{"formula": "Ru", "sg": "P63/mmc", "case": "C migration by the interstitial mechanism, at the highest saddle for diffusion in three dimensions, C next to 4 Ru", "xc": "r2SCAN", "lower C vibrational frequency ħω normal to the jump path in a rigid host lattice [meV]": 98, "energy ħω of the higher of the two C modes transverse to the diffusion path (frozen lattice) [meV]": 106}
{"formula": "W", "sg": "Im-3m", "case": "C trapped at a vacancy, C next to 5 W", "xc": "r2SCAN", "lowest of the three local vibrational mode energies of C (host atoms fixed) [meV]": 67, "C vibrational energy ħω (middle of three modes, frozen host lattice) [meV]": 76, "highest of the three localised-mode energies of carbon (frozen host) [meV]": 76}